{"formula": "TiSi2", "sg": "Cmcm", "case": "Rh migration by the vacancy mechanism, on Si's site, paired with a vacancy of Si, axes a < c < b", "xc": "PBEsol on r²SCAN geometries", "remark": "the same calculation in r2SCAN missed its lab check", "activation energy of diffusion at a fixed vacancy concentration [eV]": 1.34}
{"formula": "CNH(ads) → CN(ads) + H(ads) on Si-terminated IrSi(011), axes b < a < c, at an Si precoverage of 15.3 nm⁻²", "case": "slab area 1.57 × 10⁻¹⁴ cm² per cell", "xc": "RPBE//rev-vdW-DF2", "remark": "not checked against measurements; the surface itself rearranges; an adsorbed state may be short-lived; the layer is metastable", "ΔE of reaction with adsorbates at infinite separation [eV]": -0.79}
{"formula": "clean Pt(111) single-crystal surface", "case": "ordered monolayer of the carboxylic acid C13H10O2 (R-COOH → RCOO* + ½ H2, R = biphenyl-4-yl)", "xc": "BEEF-vdW on rev-vdW-DF2 geometries", "remark": "this kind of calculation missed its lab check", "surface coverage that minimizes the energy per molecule (out of 3.75, 4.28 and 5) [molecules/nm²]": 4.28}
{"formula": "clean AlN(10-10)", "case": "C atom (bonded to H and 2 C, and to Al of the surface; C-C 1.41 to 1.48 Å, C-surface Al 2.31 Å) of adsorbed Pt(MeCp)Me3 (with a ligand detached from its metal), coverage = 1.08/nm2", "xc": "HSE06 ΔSCF on r²SCAN+rVV10 geometries", "remark": "not checked against measurements; partly dissociated, with a bond stretched by over 18%", "core-level C 1s binding-energy shift (relative to C bonded to H, 2 C and Pt in gaseous Pt(MeCp)Me3, 1.42, 1.43 and 2.33 Å from its heavy neighbours) [eV]": -0.82}
{"formula": "one-third dissociated H₂S monolayer on zinc-blende ZnS(110) (one molecule per surface Zn, fragments SH and H)", "case": "band of the S-H stretch of hydrogen-bonded SH2 bonded to Zn (one mode per cell) at the reacting site before the step S-H* + SiMe3(NMe2) → S-SiMe3* + HNMe2, computational cell 1.2 nm² in area", "xc": "r²SCAN+rVV10", "remark": "not checked against measurements", "surface-normal component of the infrared intensity per cell [km/mol]": 37}
{"formula": "N_3≡P configuration, P substituting for the dangling-bond Si, near the interface of Si₃N₄ on the polar Al₀.₂₅Ga₀.₇₅N faces", "case": "interface 2 between Al₀.₂₅Ga₀.₇₅N (N face, (000-1)) and amorphous Si₃N₄, 1.0 Å into the Si₃N₄", "xc": "TASK", "remark": "one site in one model; a metastable level in HSE06; the defect moves or rebonds away from this site; the same calculation in HSE06 missed its lab check", "Fermi level position above the Al₀.₂₅Ga₀.₇₅N VBM where the stable charge state changes between +2 and +1 [eV]": 1.52}
{"formula": "amorphous indium gallium zinc oxide with an atomic ratio of In:Ga:Zn = 2:3:1", "case": "O atom (bonded to 3 In and 1 Ga; 3.16 Å from the defect) at an O vacancy (charge 0; the missing O was bonded to 1 In, 1 Ga and 1 Zn; nearest metals In at 1.8 Å, Ga at 2.0 Å, Zn at 2.2 Å, In at 3.3 Å and In at 3.5 Å)", "xc": "r2SCAN", "remark": "such values missed their lab check; a learned potential made the glass; includes a lasting rearrangement of the glass", "¹⁷O quadrupolar coupling constant C_Q [MHz]": 2.80, "asymmetry η_Q of the quadrupole coupling tensor": 0.50}
{"formula": "amorphous indium-zinc oxide (1:2 In:Zn)", "case": "O atom (neighbours Zn at 1.96 Å (which has 4 O), Zn at 2.09 Å (4 O), Zn at 2.10 Å (4 O), In at 2.21 Å (5 O); 3.03 Å from the defect) at an O vacancy (charge +2; the missing O was bonded to 4 Zn; nearest metals Zn at 2.0 Å, Zn at 2.4 Å, Zn at 2.8 Å, Zn at 2.8 Å and Zn at 3.1 Å), convolved with a 1 eV broadening function, energies calibrated on the observed peak of ZnO", "xc": "r²SCAN with a full core hole", "remark": "not checked against measurements; a learned potential made the glass; includes a lasting rearrangement of the glass", "O K-edge XANES peak height (absolute cross section, peak 1 of 4) [Mb]": 1.10, "O K-edge XAS intensity at the top of peak 2 of 4 (as a cross section) [Mb]": 0.78, "peak absorption cross section σ_peak at the oxygen K edge (3rd peak out of 4) [Mb]": 0.43, "σ_abs at the 4th of 4 O K-edge maxima [Mb]": 0.43}